[PBEsol on r2SCAN geometries] Mo2N (I41/amd), Ru diffusion via vacancies, on Mo's site, paired with a vacancy of Mo (remark: not checked against measurements; the host's order may not be its lowest; the perfect host can distort, which makes this less sure; a lower path may be missing; activation energies built on it missed their lab check): activation energy for migration within the (001) plane = 2.35 eV, upper-bound activation energy for migration in three dimensions = 2.54 eV, E_saddle,max (solute hops) − E_min (solute–vacancy pair) = 2.02 eV
[DFT (r2SCAN)] aluminum adatom on the L1_2-type Al3Sc(111) face terminated by both aluminum and scandium, ideal cut (remark: this method missed its lab check on pure metals' adatoms): migration barrier = 0.80 eV, activation energy for diffusion (formation + migration), stoichiometric crystal at 300 °C = 1.11 eV
[RPBE on r2SCAN geometries] CuAl2 (I4/mcm), W diffusion via vacancies, on Al's site, paired with a vacancy of Al (remark: not checked against measurements; activation energies built on it missed their lab check): activation energy for migration within the (110) plane = 1.12 eV, upper-bound activation energy for migration in three dimensions = 2.63 eV, E_saddle,max (solute hops) − E_min (solute–vacancy pair) = 1.12 eV
[DFT (PBEsol)] monoclinic ZrO2 (P21/c), interstitial Pd diffusion, path: the lowest for long-range travel within one plane, charge 0 (remark: not checked against measurements): migration barrier = 2.45 eV, ΔV_m (> 0 if the migration barrier rises under compression) = 10.1 Å^3, slope of migration energy vs. tensile biaxial strain in the (001) plane = -124 meV/%, strain coefficient of the migration energy under uniaxial tension along [100] = -16 meV/%
[RPBE on r2SCAN geometries] Ti2N (P42/mnm), Pt diffusion via vacancies, on Ti's site, paired with a vacancy of Ti (remark: not checked against measurements; activation energies built on it missed their lab check): activation energy for migration within the (001) plane = 2.06 eV, upper-bound activation energy for migration in three dimensions = 2.09 eV, E_saddle,max (solute hops) − E_min (solute–vacancy pair) = 0.85 eV
[DFT (r2SCAN)] TiB2 (P6/mmm), Ru diffusion via vacancies, on Ti's site, paired with a vacancy of Ti (remark: not checked against measurements; activation energies built on it missed their lab check): activation energy for migration within the (001) plane = 5.72 eV, upper-bound activation energy for migration in three dimensions = 8.98 eV, E_saddle,max (solute hops) − E_min (solute–vacancy pair) = 5.20 eV
[DFT (PBEsol)] Pd2Al3 (P-3m1), palladium–aluminum divacancy (remark: the same calculation in r2SCAN missed its lab check on diffusion in compounds; a lower path may exist): E_m in the basal plane = 1.14 eV, basal-plane diffusion activation energy Q, E_f + E_m, stoichiometric composition at 300 °C = 3.98 eV, activation energy for migration along [001] = 1.35 eV, Q∥c (formation plus migration), stoichiometric crystal at 300 °C = 4.19 eV
[optB86b-vdW on r2SCAN geometries] RuAl (Pm-3m), Zn diffusion via vacancies, on Al's site, paired with a vacancy of Al (remark: not checked against measurements; a structure wasn't relaxed in its final electronic state; an upper bound; activation energies built on it missed their lab check): migration energy for three-dimensional diffusion = 3.11 eV, E_saddle,max (solute hops) − E_min (solute–vacancy pair) = 3.08 eV
[DFT (PBEsol)] hcp Ru (P63/mmc), Ni migration by the vacancy mechanism, path: the lowest for long-range travel, on Ru's site, paired with a vacancy of Ru: migration barrier = 2.12 eV
[DFT (r2SCAN)] diffusion of the Al vacancy along the (10-14) twin boundary in corundum Al2O3, charge -3 (remark: not checked against measurements; no finite-size charge correction; the two grains differ in potential): barrier height for diffusive migration along [-12-10] = 1.73 eV, barrier height for diffusive migration along [-2021] = 2.13 eV, excess migration barrier over bulk for the easiest direction = -0.47 eV
[optB86b-vdW on r2SCAN geometries] NbC (Fm-3m), Ru diffusion via vacancies, on Nb's site, paired with a vacancy of Nb (remark: not checked against measurements; activation energies built on it missed their lab check): migration energy for three-dimensional diffusion = 4.42 eV, E_saddle,max (solute hops) − E_min (solute–vacancy pair) = 2.96 eV
[DFT (PBEsol)] Si vacancy on Si-terminated W5Si3-type W5Si3(101), top atoms shifted to the lowest form found in the cut's own cell (remark: the same calculation in r2SCAN missed its lab check on pure metals' adatoms; a lower form of the defect may exist): E_m∥, migration barrier in the [-1-11] direction = 1.98 eV, activation energy for diffusion along [-1-11] (formation + migration), stoichiometric crystal at 300 °C = 2.57 eV
[hybrid DFT (HSE06)] MgO, In–vacancy pair moving on the Mg sublattice, path: the lowest for long-range travel, charge -1 (remark: not checked against measurements): migration barrier = 2.32 eV
[RPBE] hafnium vacancy at the silicon-terminated (110) face of HfSi in the FeB structure, top atoms shifted to the lowest form found in the cut's own cell (remark: the same calculation in r2SCAN missed its lab check on pure metals' adatoms; a lower path may exist; uses lower magnetic states in which it wasn't relaxed): E_m∥, migration barrier in the [001] direction = 3.70 eV, activation energy for diffusion along [001] (formation + migration), stoichiometric crystal at 300 °C = 4.10 eV, barrier height for migration crosswise to [001] = 3.63 eV, effective diffusion barrier across [001], formation energy plus migration barrier, stoichiometric crystal at 300 °C = 4.03 eV
[DFT (r2SCAN)] Ti2AlC (P63/mmc), interstitial Mo diffusion (remark: not checked against measurements): activation energy for migration within the (001) plane = 0.82 eV, E_sol of Mo at the highest saddle point (μ_Mo = E_bulk) = 3.06 eV
[DFT (PBEsol)] HfO2 (Pca21), interstitial Ar diffusion, path: the lowest for long-range travel along one line, charge 0 (remark: not checked against measurements): migration barrier = 1.43 eV, ΔV_m (> 0 if the migration barrier rises under compression) = -0.8 Å^3, slope of migration energy vs. tensile biaxial strain in the (001) plane = 116 meV/%, strain coefficient of the migration energy under uniaxial tension along [100] = 57 meV/%
[RPBE] Al surface vacancy on CsCl-structured OsAl(100) with Al termination, ideal cut, lowest-energy termination (remark: the same calculation in r2SCAN missed its lab check on pure metals' adatoms; uses lower magnetic states in which it wasn't relaxed): migration barrier = 1.31 eV, activation energy for diffusion (formation + migration), stoichiometric crystal at 300 °C = 2.31 eV
[RPBE on r2SCAN geometries] TiTaN2 (I41/amd), interstitial Mo diffusion, an ordered alloy (remark: not checked against measurements): energy barrier for migration parallel to [100] = 1.03 eV, migration energy for three-dimensional diffusion = 1.20 eV, E_sol of Mo at the highest saddle point (μ_Mo = E_bulk) = 9.18 eV
[PBEsol on r2SCAN geometries] TiSi2 (Fddd), interstitial Mg diffusion, axes a < b < c (remark: not checked against measurements; a lower, disordered structure isn't counted): energy barrier for migration parallel to [101] = 0.51 eV, migration energy for three-dimensional diffusion = 0.97 eV, E_sol of Mg at the highest saddle point (μ_Mg = E_bulk) = 4.54 eV, true interstitial energy above the ground-state configuration on a host lattice site = 0.42 eV, migration barrier for purely interstitial diffusion, without occupying a host lattice site = 0.92 eV
[DFT (PBEsol)] HfAl (Cmcm), hafnium–aluminum divacancy (remark: the same calculation in r2SCAN missed its lab check on diffusion in compounds; a lower path may exist): migration energy along a = 0.68 eV, E_a for diffusion ∥ a, including the formation energy, stoichiometric material at 300 °C = 5.26 eV, migration energy E_m (∥ b) = 2.22 eV, activation energy Q for diffusion ∥ b, defect formation energy plus migration barrier, stoichiometric compound at 300 °C = 6.80 eV, activation energy for migration along [001] = 0.78 eV, Q∥c (formation plus migration), stoichiometric crystal at 300 °C = 5.37 eV
[hybrid DFT (HSE06)] beta-Si3N4, interstitial Fe diffusion, path: the lowest for long-range travel along one line, charge 0 (remark: not checked against measurements): migration barrier = 0.41 eV, ΔV_m (> 0 if the migration barrier rises under compression) = 1.5 Å^3
[RPBE] single silicon adatom on the silicon-terminated (111) face of CsCl-structured RuSi, ideal cut, lowest-energy termination (remark: the same calculation in r2SCAN missed its lab check on pure metals' adatoms; this ideal face wouldn't be stable in equilibrium): migration barrier = 0.86 eV
[RPBE] diffusion of the Ir self-interstitial in bulk CsCl-type IrAl (remark: not checked against measurements): migration energy = 0.57 eV
[DFT (r2SCAN)] NiSi (Pnma), Si_Ni-V_Ni pair (remark: this method missed its lab check on diffusion in compounds; a lower path may exist): activation energy for migration along [001] = 2.34 eV, Q∥c (formation plus migration), stoichiometric crystal at 300 °C = 5.86 eV, migration energy along c, referenced to the lowest-energy metastable state on the migration path = 2.24 eV